Calculations on Cs2VI5Br [I4mm] with DFT-r2SCAN yield a theoretical VBM–CBM gap of 0.16 eV.

With DFT-HSE06, we obtain for AlAs₃Ga₂ [Cmc2₁] (uniaxially strained by -1.5% along [100], zero transverse strain) a theoretical VBM–CBM gap of 1.84 eV.

With r2SCAN+rVV10, we obtain for B₃In₄P₆Sb [R3m] a theoretical VBM–CBM gap of 0.00 eV.

With DFT-r2SCAN, we obtain for Li₂Pd₅Sb [I4/mmm] (constrained to the Pd₅Cu₂Sb lattice) a theoretical VBM–CBM gap of 0.00 eV.